Computed values

an adlayer of atomic Ir on Si-terminated IrSi(011) (axes b < a < c), 1.57 nm² cell by optB88-vdW//rev-vdW-DF2 (remark: not checked against measurements; the surface itself rearranges; lies above a mixture of thinner and denser layers in rev-vdW-DF2; may be far too high, as forms that rebuild the surface were set aside) => E_f per adsorbate at 10.2 nm⁻² (average, referenced to bulk Ir) 0.75 eV, E_f per adsorbate at 12.7 nm⁻² (average, referenced to bulk Ir) 0.65 eV
H transfer from adsorbed cyclo[CH₂CH₂CH₂CHCH] to the Si-terminated PtSi(011) surface (indexed with b < a < c) to form adsorbed cyclo[CH₂CH₂CHCHCH] by harmonic transition-state theory on RPBE//rev-vdW-DF2 (remark: no saddle, as the path falls straight to the products) => log10 of the forward rate coefficient in s⁻¹ at 200 °C 2.1, log10 of the forward rate coefficient in s⁻¹ at 300 °C 4.1, log10 of the forward rate coefficient in s⁻¹ at 400 °C 5.4, log10(k_rev/s⁻¹) at 300 °C, per site at unit coverages 3.8, common logarithm of the reaction probability per molecule striking the surface from the gas at 300 °C -6.6